First-principles data

Task: estimate the r2SCAN result for orthorhombic Mn$_{5}$Co$_{6}$Al [Cmmm].
Answer: bulk modulus 204 GPa

Q: What does r2SCAN give for CaHf3N4 [R-3m]?
A: The volume is 12 Å³ per atom.

Q: What does r2SCAN give for hexagonal W$_{9}$Ru$_{2}$PtC$_{8}$ [P$\bar{6}$m2]?
A: The volume is 11 Å³ per atom.

Task: estimate the r2SCAN result for rhombohedral LiMgInTeO$_{6}$ [R3].
Answer: magnetic moment 0.0 μB per atom

Q: What does r2SCAN give for tetragonal Zr$_{4}$RhIn [P4/mmm]?
A: The density is 7.77 g/cm³, the energy above competing phases is 51 meV/atom, the cohesive energy is 5.53 eV/atom and the states at Fermi level is 0.78 per eV per atom.

Q: What does r2SCAN give for the (0 0 1) triclinic PdHf$_{7}$O$_{16}$ surface [P1] (remark: may be polar)?
A: The surface energy is 1.3 J/m².

Q: What does r2SCAN give for the (321) surface of Ir3Ge7 [Im-3m]?
A: The work function is 4.6 eV.

Q: What does r2SCAN give for KNbN2 [P41212]?
A: The density is 3.57 g/cm³, the energy above competing phases is -234 meV/atom and the cohesive energy is 5.22 eV/atom.